[r2SCAN+D3(BJ)-ATM] tetragonal ordered InAs0.5Sb0.5 in P4/nmm, N_As center, site fraction 1/8: density of states within about 0.4 eV of the Fermi energy = 0.328 states/eV per atom
[DFT-r2SCAN] monoclinic AlB2SbAs2 in Cm (remark: doubtful: it relaxed to a cell whose proportions differ from the given one's by over 8%): density of states within about 0.4 eV of the Fermi energy = 0.089 states/eV per atom, VRH shear modulus G = 64.43 GPa, VRH-averaged elastic modulus E = 157.3 GPa, isotropic Poisson ratio (VRH) = 0.221, longitudinal sound speed in the polycrystalline material = 6.044 km/s, v_t (polycrystal) = 3.619 km/s
[DFT-r2SCAN] trigonal Ca3IrIn3Ge2 in P31m: density of states within about 0.4 eV of the Fermi energy = 0.492 states/eV per atom
[r2SCAN+rVV10] tetragonal FeIrO4 in I41md, Co_Fe center, site fraction 1/4: density of states within about 0.4 eV of the Fermi energy = 0.382 states/eV per atom, spin polarisation of the electronic states near the Fermi level = 18.45 %, maximum local spin moment = 3.760 μ_B
[r2SCAN+SOC] In3Au3PdSn2 in P3m1, Cd substituting for Sn (10-fold site), 1 in 8: density of states within about 0.4 eV of the Fermi energy = 0.324 states/eV per atom
[DFT-HSE06] Y6Pd3In22Sn2 in P2, far pair: density of states within about 0.4 eV of the Fermi energy = 0.342 states/eV per atom
[AM05] MgHf2C in P63/mmc, Cd substituting for Mg, 1 in 8: density of states within about 0.4 eV of the Fermi energy = 0.640 states/eV per atom
[DFT (LDA)] rhombohedral La4Zn3Ga in R-3m: density of states within about 0.4 eV of the Fermi energy = 0.897 states/eV per atom